Computed values

Task: estimate the r2SCAN meta-GGA result for Na2CaAu2 [P4_2/mnm, #136].
Answer: formation energy per atom -0.47 eV/atom

Task: estimate the r2SCAN meta-GGA result for Nd2Zn6SnGe2 [Amm2, #38].
Answer: formation energy per atom -0.44 eV/atom

Q: What does DFT (PBEsol) give for Hf3O [P-31m, #162]?
A: The formation energy per atom is -1.39 eV/atom.

Q: What does r2SCAN meta-GGA give for Ti4N4IBr3 [P4mm, #99]?
A: The formation energy per atom is -1.51 eV/atom.

Q: What does r2SCAN+D4 give for Si3C2S2 [P-4m2, #115]?
A: The formation energy per atom is -0.43 eV/atom.

Q: What does r2SCAN+rVV10 give for zinc-blende MgSe [F-43m]?
A: The formation energy per atom is -1.45 eV/atom.
As measured, MgSe (rocksalt, Fm-3m) has a formation enthalpy of -272.3 kJ/mol (298 K).

Q: What does r2SCAN+rVV10 give for Ga3OCl5 [P-1, #2]?
A: The formation energy per atom is -1.40 eV/atom.

Task: estimate the DFT (PBEsol) result for Ba2CeTcO6 [Fm-3m, #225].
Answer: formation energy per atom -2.71 eV/atom

Q: What does r2SCAN+rVV10 give for SrCa2Sn3N6 [P-3m1, #164]?
A: The formation energy per atom is -0.63 eV/atom.

Task: estimate the r2SCAN meta-GGA result for delta-tantalum oxide nitride.
Answer: formation energy per atom -2.11 eV/atom

Task: estimate the r2SCAN+rVV10 result for Cs2AlBi2 [Pnma, #62].
Answer: formation energy per atom -0.45 eV/atom

Task: estimate the HSE06 hybrid DFT result for Cu2SiTe3 [Pnma, #62].
Answer: formation energy per atom -0.15 eV/atom